We ran DFT (r2SCAN) on the (0 1 0) facet of Sr2CeO4 [Pbam] (terminated by O over Sr) and found that its outer atoms move out from slab middle (O) is -0.16 Å.
We ran r²SCAN with HSE06 band edges on the point defect C_N in LiN3 [C2/m] (Wyckoff 2d, x = 0, y = 0.5, z = 0.5) (remark: further charges may be stable) and found that its unpaired electrons (charge 0) is 1 and its unpaired electrons (charge -1) is 0.00.